DFT results

| Crystal | Space group | Method | Result |
|---|---|---|---|
| trigonal Bi2Ti6N | P-3m1, #164 | DFT-r2SCAN | closest Ti–N contact distance 2.08 Å; closest Ti–Bi contact distance 2.99 Å |
| monoclinic C3H5NO | P2_1/c, #14 | r2SCAN+rVV10 | E_form -0.30 eV atom⁻¹ |
| trigonal Ga2Nb3TiN2 | P3m1, #156 | DFT-r2SCAN | mean Bader atomic volume of titanium 9.6 Å3; mean Bader atomic volume of niobium 14.1 Å3; mean Bader atomic volume of gallium 18.3 Å3; mean Bader atomic volume of nitrogen 10.3 Å3 |
| trigonal AlAgCaF6 | P-31c, #163 | DFT-r2SCAN | CBM effective mass 0.61 mₑ |
| monoclinic NiTa2Te6 | C2/m, #12 | r2SCAN+rVV10 | Ni 3d PDOS per atom integrated over occupied states 8.9; Ni 3d-band center vs. E_F (occupied states) -1.72 eV; Ta 5d PDOS per atom integrated over occupied states 4.0; Ta 5d-band center vs. E_F (occupied states) -2.67 eV; Te 5s PDOS per atom integrated over occupied states 1.8; Te 5s-band center vs. E_F (occupied states) -11.41 eV |
| rhombohedral ZrSm3Rb3Se8 | R-3m, #166 | r2SCAN+rVV10 | basal-plane hole effective mass 0.49 mₑ; hole effective mass along the c axis 7.3 mₑ |
| BaFe2C2 | I4/mmm | DFT-r2SCAN | C11 239 GPa; C12 37.9 GPa; C13 44.0 GPa; C33 169 GPa; C44 33.8 GPa; C66 121 GPa |
| triclinic PdKH2Cl8 | P-1, #2 | DFT-HSE06 | theoretical min. direct gap 1.82 eV |
| rhombohedral MgLi2GeCl6 | R3, #146 | r2SCAN shifted to the HSE06 gap | n(E ⊥ c) at 589 nm 1.96; real part of the refractive index for E ∥ c at 589 nm 1.95 |
| trigonal Ga2Zn2MgCa | P-3m1, #164 | DFT-r2SCAN | closest Zn–Ga contact distance 2.50 Å; closest Mg–Zn contact distance 2.91 Å; closest Ca–Ga contact distance 3.18 Å |
| trigonal Sn2Mg2CaBa | P-3m1, #164 | DFT-r2SCAN | bare plasma frequency ω_pl 1.85 eV; r.m.s. Fermi speed 5.46 ×10⁵ m/s; interconnect figure of merit ρλ 81.4 ×10⁻¹⁶ Ω m²; lowest plasma frequency ω_p 1.80 eV; maximum plasma energy ħω_p 1.87 eV; resistivity–mean free path product along the best axis 79.8 ×10⁻¹⁶ Ω m² |
| rhombohedral U3PaRb4S8 | R-3m, #166 | r2SCAN+rVV10 | average net Bader charge per Rb atom 0.78 e; average net Bader charge per Pa atom 2.07 e; average net Bader charge per U atom 1.88 e; average net Bader charge per S atom -1.35 e |